- hexagonal Mg-Ir-Pt-In compound Mg3Ir2PtIn3 in P-62m, neutral V_{Mg}, 27-atom cell: PBEsol density of states within about 0.4 eV of the Fermi level 0.448 states/eV per atom
- trigonal Ir-Rh-Ni-Al compound IrRhNiAl3 in P3m1, Si_{Al} (next to 3 Ir, 2 Ni and 3 Rh), 1 in 18: r2SCAN+SOC density of states within about 0.4 eV of the Fermi level 0.492 states/eV per atom
- Nb4IrPd3Si4 in Pm: r2SCAN density of states within about 0.4 eV of the Fermi level 0.489 states/eV per atom
- orthorhombic TiHf4C2N3 in Immm, P_{C}, 1 in 6: HISS density of states within about 0.4 eV of the Fermi level 0.254 states/eV per atom
- orthorhombic zirconium copper germanide (ZrCuGe) in Pnma, Ti_{Zr}, 1 in 8: vdW-DF2 density of states within about 0.4 eV of the Fermi level 0.470 states/eV per atom
- orthorhombic Ag2PO4 in Fddd: HSE06 density of states within about 0.4 eV of the Fermi level 0.262 states/eV per atom
- trigonal molybdenum chromium carbide (MoCrC2) in P-3m1: HSE06 density of states within about 0.4 eV of the Fermi level 0.339 states/eV per atom
- rhombohedral yttrium rhodium germanide (Y2Rh3Ge) in R-3m, La_{Y}, 1 in 8: WC density of states within about 0.4 eV of the Fermi level 0.523 states/eV per atom
- HfTiGe in P4/nmm, neutral Ti-on-Hf antisite, 24-atom cell: PBEsol density of states within about 0.4 eV of the Fermi level 0.785 states/eV per atom
- orthorhombic ordered ScTe0.25Se0.75 in Pmmm, neutral V_{Sc} (site 1 of 3), 32-atom cell: HSE06 density of states within about 0.4 eV of the Fermi level 0.469 states/eV per atom
- monoclinic strontium nickel germanide (Sr2NiGe2) in C2/m, neutral V_{Sr} (8-fold site), 30-atom cell: SOGGA11 density of states within about 0.4 eV of the Fermi level 0.646 states/eV per atom
- trigonal In3AgAuPtY3 in P3, neutral In_{i}, 27-atom cell: PBEsol density of states within about 0.4 eV of the Fermi level 0.364 states/eV per atom
- rhombohedral Mg-Ag-Al compound Mg3Ag4Al in R-3m, neutral Mg_{Al}, 32-atom cell: r2SCAN+D3(BJ) density of states within about 0.4 eV of the Fermi level 0.258 states/eV per atom
- Mg2Ir5B2As in P4/mbm, Ga substituting for B, 1 in 12: MS-B86bl density of states within about 0.4 eV of the Fermi level 0.285 states/eV per atom
- trigonal Zr2HfSe3Te3 in P3m1: MS1 density of states within about 0.4 eV of the Fermi level 0.230 states/eV per atom
- 9R-BaRuO3 in R-3m, As substituting for Ru (site 2 of 2), 1 in 6: optPBE-vdW density of states within about 0.4 eV of the Fermi level 0.552 states/eV per atom
- Sr3Ga2As4 in C2/m, Zn substituting for Ga, 1 in 6: AM05 density of states within about 0.4 eV of the Fermi level 0.242 states/eV per atom
- hexagonal titanium zinc nitride (Ti2ZnN) in P63/mmc: HSEsol density of states within about 0.4 eV of the Fermi level 0.346 states/eV per atom
- hexagonal Ca-Zr-Zn compound CaZr2Zn6 in P6/mmm: PBEsol density of states within about 0.4 eV of the Fermi level 0.665 states/eV per atom
- infinite-layer barium cuprate, neutral V_{Ba}, 32-atom cell: PBEsol density of states within about 0.4 eV of the Fermi level 0.665 states/eV per atom
- monoclinic tantalum iridium silicide (TaIrSi) in P21/m, Ga_{Si} (next to 5 Ir and 4 Ta), 1 in 12: r2SCAN density of states within about 0.4 eV of the Fermi level 0.370 states/eV per atom
- cubic Sc-Pd-Ni compound ScPdNi4 in F-43m, neutral V_{Sc}, 24-atom cell: TM density of states within about 0.4 eV of the Fermi level 1.441 states/eV per atom
- orthorhombic zirconium nickel silicide (ZrNiSi2) in Cmcm, Cu_{Ni}, 1 in 8: SOGGA density of states within about 0.4 eV of the Fermi level 0.278 states/eV per atom
- C11b PdTi2: rev-vdW-DF2 density of states within about 0.4 eV of the Fermi level 0.780 states/eV per atom